Computed values

We ran PBEsol ΔSCF on r2SCAN geometries on C_O-Cl_O in monoclinic zirconia (P2_1/c) (charge -1, on the O site with 4 Zr at 2.15 to 2.27 Å and the O site with 3 Zr at 2.05 to 2.16 Å, atom: Zr with 5 O at 2.12 to 2.22 Å, 1 C at 2.19 Å and 1 Cl at 2.43 Å, 2.2 Å from the defect) (remark: such values missed their lab check, which had only other elements) and found that its Zr 3d core-level shift relative to the perfect crystal is -1.12 eV.